DFT results

- tetragonal niobium trialuminide (space group #139), V_AlV_Nb, Al3Ti-type structure: r2SCAN + transition-state theory with r2SCAN vibrations (remark: this method missed its lab check on diffusion in compounds; a lower path may exist; uses lower magnetic states in which it wasn't relaxed) base-10 logarithm of the c-axis defect diffusivity in cm²/s at 300 °C -32.3
- V_O + F near the interface of a-HfO₂ on a-InGaZnO₄, at a depth of 2.4 Å in amorphous InGaZnO₄ from interface 1: HSE06 (remark: one site in one model; includes a wider rearrangement of the stack; a lower structure may be missing; not checked against measurements) passivation reaction energy referenced to F₂ molecules, with the Fermi level at mid-gap of amorphous InGaZnO₄ (negative = exothermic) -2.43 eV, reaction energy for passivating the defect with HF and liberating 1/2 H₂, Fermi level at the middle of the amorphous InGaZnO₄ band gap (exothermic negative) 0.48 eV